Simulation summary

| Crystal | Symmetry | Case | Method | Remark | Result |
|---|---|---|---|---|---|
| Ni$_{3}$Si | Pm$\bar{3}$m | diffusion of interstitial P, on the way P takes a site of Ni and pushes that atom out, under 1 bar of P2, as if the solution stayed dilute and no compound formed | RPBE + harmonic transition-state theory on rescaled r2SCAN geometries and vibrations | not checked against measurements; the small cell strains the interstitial, raising its energy; the small cell strains the saddle, raising its energy; one saddle of the network is mostly a move of host atoms, with an assumed prefactor; one hop wasn't confirmed by a DFT saddle, so a barrier may be higher | log10 of the permeability in atoms/(m s) (100 °C) -13.8; log10 of the permeability in atoms/(m s) (400 °C) 0.1; log10 of the permeability in atoms/(m s) (800 °C) 6.6 |
| NiSi$_{2}$ | Fm$\bar{3}$m | diffusion of interstitial He, on the way He takes a site of Si and pushes that atom out, under 1 bar of He, as if the solution stayed dilute and no compound formed | PBEsol + harmonic transition-state theory on rescaled r2SCAN geometries and vibrations | not checked against measurements; a lower path may have been missed | log10 of the permeability in atoms/(m s) (100 °C) -47.9; log10 of the permeability in atoms/(m s) (400 °C) -19.1; log10 of the permeability in atoms/(m s) (800 °C) -5.7 |
| IrSi | Pnma | F migration by the interstitial mechanism, at rest F takes a site of Si and pushes that atom out, in the fastest direction, along [010], under 1 bar each of HF and H2, as if the solution stayed dilute and no compound formed | PBEsol + harmonic transition-state theory on rescaled r2SCAN geometries and vibrations | not checked against measurements; the barrier along one axis is at rougher settings; one hop wasn't confirmed by a DFT saddle, so a barrier may be higher | log10 of the permeability in atoms/(m s) (100 °C) -35.4; log10 of the permeability in atoms/(m s) (400 °C) -12.2; log10 of the permeability in atoms/(m s) (800 °C) -1.2 |
| AlV$_{2}$C | P6$_{3}$/mmc | diffusion of interstitial O, in the fastest direction, within the (001) plane, under 1 bar each of H2O and H2, as if the solution stayed dilute and no compound formed | r2SCAN+rVV10 + harmonic transition-state theory on rescaled r2SCAN geometries and vibrations | not checked against measurements; one saddle of the network is mostly a move of host atoms, with an assumed prefactor; beyond the dilute limit, so only a formal value | log10 of the permeability in atoms/(m s) (100 °C) 6.3; log10 of the permeability in atoms/(m s) (400 °C) 12.5; log10 of the permeability in atoms/(m s) (800 °C) 15.5 |
| NiSi | Pnma | diffusion of interstitial Br, at rest Br takes a site of Si and pushes that atom out, in the fastest direction, along [010], under 1 bar of Br2, as if the solution stayed dilute and no compound formed | PBEsol + harmonic transition-state theory on rescaled r2SCAN geometries and vibrations | not checked against measurements; the small cell strains the interstitial, raising its energy; the small cell strains the saddle, raising its energy; one saddle of the network is mostly a move of host atoms, with an assumed prefactor; reaching this path from the most stable site may cost more | log10 of the permeability in atoms/(m s) (100 °C) -80.4; log10 of the permeability in atoms/(m s) (400 °C) -36.8; log10 of the permeability in atoms/(m s) (800 °C) -16.6 |
| Al$_{3}$Ru$_{2}$ | I4/mmm | diffusion of interstitial S, in the fastest direction, within the (001) plane, under 1 bar each of H2S and H2, as if the solution stayed dilute and no compound formed | PBEsol + harmonic transition-state theory on rescaled r2SCAN geometries and vibrations | not checked against measurements | log10 of the permeability in atoms/(m s) (100 °C) -39.5; log10 of the permeability in atoms/(m s) (400 °C) -13.4; log10 of the permeability in atoms/(m s) (800 °C) -1.1 |
| Ti$_{2}$N | P4$_{2}$/mnm | diffusion of interstitial S, at rest S takes a site of N and pushes that atom out, in the fastest direction, along [001], under 1 bar of S2, as if the solution stayed dilute and no compound formed | r2SCAN + harmonic transition-state theory | not checked against measurements; the lowest interstitial has a host atom off its site, which may take a high barrier to reach; in the undisturbed crystal it would dissolve less, bind to vacancies more strongly and perhaps move faster; one saddle of the network is mostly a move of host atoms, with an assumed prefactor; reaching this path from the most stable site may cost more; beyond the dilute limit, so only a formal value | log10 of the permeability in atoms/(m s) (100 °C) 17.5; log10 of the permeability in atoms/(m s) (400 °C) 17.2; log10 of the permeability in atoms/(m s) (800 °C) 17.1 |
| TiAl3 | I4/mmm | P migration by the interstitial mechanism, on the way P takes a site of Al and pushes that atom out, in the fastest direction, along [001], under 1 bar each of PH3 and H2, as if the solution stayed dilute and no compound formed | r2SCAN + harmonic transition-state theory | not checked against measurements | log10 of the permeability in atoms/(m s) (100 °C) -14.5; log10 of the permeability in atoms/(m s) (400 °C) 2.6; log10 of the permeability in atoms/(m s) (800 °C) 10.6 |
| Ti$_{2}$CN | I4$_{1}$/amd | diffusion of interstitial F, at rest F takes a site of N and pushes that atom out, in the fastest direction, along [001], under 1 bar of F2, as if the solution stayed dilute and no compound formed | PBEsol + harmonic transition-state theory on rescaled r2SCAN geometries and vibrations | not checked against measurements; the lowest interstitial has a host atom off its site, which may take a high barrier to reach; in the undisturbed crystal it would dissolve less, bind to vacancies much more strongly and perhaps move faster; reaching this path from the most stable site may cost more | log10 of the permeability in atoms/(m s) (100 °C) -31.1; log10 of the permeability in atoms/(m s) (400 °C) -9.3; log10 of the permeability in atoms/(m s) (800 °C) 0.8 |
| Al | Fm$\bar{3}$m | diffusion of interstitial Ar, at rest Ar takes a site of Al and pushes that atom out, under 1 bar of Ar, as if the solution stayed dilute and no compound formed | PBEsol + harmonic transition-state theory on rescaled r2SCAN geometries and vibrations | not checked against measurements; the small cell strains the interstitial, raising its energy; the small cell strains the saddle, raising its energy; reaching this path from the most stable site may cost more | log10 of the permeability in atoms/(m s) (100 °C) -91.1; log10 of the permeability in atoms/(m s) (400 °C) -43.2; log10 of the permeability in atoms/(m s) (800 °C) -21.0 |
| V | Im$\bar{3}$m | diffusion of interstitial Cl, under 1 bar of Cl2, as if the solution stayed dilute and no compound formed | r2SCAN + harmonic transition-state theory | not checked against measurements; run without spin, though r2SCAN would give the crystal moments | log10 of the permeability in atoms/(m s) (100 °C) -2.4; log10 of the permeability in atoms/(m s) (400 °C) 6.5; log10 of the permeability in atoms/(m s) (800 °C) 10.6 |
| Pd2Si | P-62m | B migration by the interstitial mechanism, in the fastest direction, nearly isotropic, under 1 bar each of B2H6 and H2, as if the solution stayed dilute and no compound formed | RPBE + harmonic transition-state theory on rescaled r2SCAN geometries and vibrations | not checked against measurements; beyond the dilute limit, so only a formal value | log10 of the permeability in atoms/(m s) (400 °C) 12.6; log10 of the permeability in atoms/(m s) (800 °C) 18.4 |
| WN | Pm$\bar{3}$m | diffusion of interstitial F, at rest F takes a site of N and pushes that atom out, under 1 bar each of HF and H2, as if the solution stayed dilute and no compound formed | r2SCAN+rVV10 + harmonic transition-state theory on rescaled r2SCAN geometries and vibrations | not checked against measurements; the lowest interstitial has a host atom off its site, which may take a high barrier to reach; in the undisturbed crystal it would dissolve less, bind to vacancies much more strongly and perhaps move faster; a lower path may have been missed; reaching this path from the most stable site may cost more | log10 of the permeability in atoms/(m s) (800 °C) -11.2 |
| Re | P6$_{3}$/mmc | diffusion of interstitial F, in the fastest direction, along [001], under 1 bar each of HF and H2, as if the solution stayed dilute and no compound formed | r2SCAN + harmonic transition-state theory | not checked against measurements; reaching this path from the most stable site may cost more | log10 of the permeability in atoms/(m s) (100 °C) -56.8; log10 of the permeability in atoms/(m s) (400 °C) -23.8; log10 of the permeability in atoms/(m s) (800 °C) -8.4 |
| Ti$_{5}$Si$_{3}$ | P6$_{3}$/mcm | diffusion of interstitial F, in the fastest direction, along [001], under 1 bar each of HF and H2, as if the solution stayed dilute and no compound formed | r2SCAN + harmonic transition-state theory | not checked against measurements; beyond the dilute limit, so only a formal value | log10 of the permeability in atoms/(m s) (100 °C) 11.8; log10 of the permeability in atoms/(m s) (400 °C) 14.1; log10 of the permeability in atoms/(m s) (800 °C) 15.3 |
| TaSi$_{2}$ | P6$_{2}$22 | diffusion of interstitial Cl, in the fastest direction, within the (001) plane, under 1 bar each of HCl and H2, as if the solution stayed dilute and no compound formed | RPBE + harmonic transition-state theory on rescaled r2SCAN geometries and vibrations | not checked against measurements; one saddle of the network is mostly a move of host atoms, with an assumed prefactor | log10 of the permeability in atoms/(m s) (100 °C) -96.6; log10 of the permeability in atoms/(m s) (400 °C) -45.9; log10 of the permeability in atoms/(m s) (800 °C) -22.3 |
| Ta4N5 | I4/m | B migration by the interstitial mechanism, in the fastest direction, along [001], under 1 bar each of B2H6 and H2, as if the solution stayed dilute and no compound formed | RPBE + harmonic transition-state theory on rescaled r2SCAN geometries and vibrations | not checked against measurements; one hop wasn't confirmed by a DFT saddle, so a barrier may be higher; a lower path may have been missed | log10 of the permeability in atoms/(m s) (100 °C) -40.2; log10 of the permeability in atoms/(m s) (400 °C) -9.9; log10 of the permeability in atoms/(m s) (800 °C) 4.2 |
| Pd | Fm$\bar{3}$m | diffusion of interstitial F, under 1 bar each of HF and H2, as if the solution stayed dilute and no compound formed | RPBE + harmonic transition-state theory on rescaled r2SCAN geometries and vibrations | not checked against measurements; run without spin, though r2SCAN would give the crystal moments | log10 of the permeability in atoms/(m s) (100 °C) -38.6; log10 of the permeability in atoms/(m s) (400 °C) -13.2; log10 of the permeability in atoms/(m s) (800 °C) -1.3 |
| AlNi$_{3}$ | Pm$\bar{3}$m | diffusion of interstitial I, at rest I takes a site of Al and pushes that atom out, under 1 bar each of HI and H2, as if the solution stayed dilute and no compound formed | RPBE + harmonic transition-state theory on rescaled r2SCAN geometries and vibrations | not checked against measurements; run without spin, though r2SCAN would give the crystal moments; the lowest interstitial has a host atom off its site, which may take a high barrier to reach; in the undisturbed crystal it would dissolve less, bind to vacancies much more strongly and perhaps move faster; the small cell strains the interstitial, raising its energy; the small cell strains the saddle, raising its energy; one saddle of the network is mostly a move of host atoms, with an assumed prefactor; reaching this path from the most stable site may cost more | log10 of the permeability in atoms/(m s) (100 °C) -82.1; log10 of the permeability in atoms/(m s) (400 °C) -38.0; log10 of the permeability in atoms/(m s) (800 °C) -17.6 |
| Mo$_{2}$C | Pbcn | diffusion of interstitial B, in the fastest direction, along [001], under 1 bar each of B2H6 and H2, as if the solution stayed dilute and no compound formed | PBEsol + harmonic transition-state theory on rescaled r2SCAN geometries and vibrations | not checked against measurements; one saddle of the network is mostly a move of host atoms, with an assumed prefactor | log10 of the permeability in atoms/(m s) (100 °C) -10.1 |